Crystal; Case; Theory; Remark; Shortest bond length between an O atom of the adsorbate and an Al atom of the surface [angstrom]; Largest change in carbon-oxygen bond length on adsorption [angstrom]; Largest Δr(C–C) upon adsorption [angstrom]
EtCOOH adsorbed on bare α-Al2O3(0001); coverage 0.73 per nm², intact; r2SCAN+rVV10; at best metastable, as a reacted form is lower in r2SCAN+rVV10; 1.87; -0.035; 0.022